{"compound": "Al3Ni2", "space_group": "P-3m1", "system": "freestanding 0.59-nm-diameter nanowire oriented along the [0001] direction, 10 atoms per repeat, as Al6Ni4, 300 K, current along the wire", "method": "RPBE on rescaled r2SCAN geometries", "remark": "not checked against measurements", "ballistic conductance at -0.2 eV relative to the Fermi level [G₀]": 3.50, "ballistic conductance at -0.1 eV relative to the Fermi level [G₀]": 2.91, "ballistic conductance at +0.1 eV relative to the Fermi level [G₀]": 0.846, "ballistic conductance at +0.2 eV relative to the Fermi level [G₀]": 1.51}
{"compound": "transition state for B penetration into the Cu(110) surface", "system": "1.8 B atoms/nm², between its most stable site up to 2.15 Å deep and that 2.15 to 4.3 Å deep", "method": "rev-vdW-DF2", "height of B relative to the top atomic plane of the clean surface [Å]": -2.95, "nearest B–Cu separation [Å]": 1.93, "QTAIM charge of B [e]": -0.16}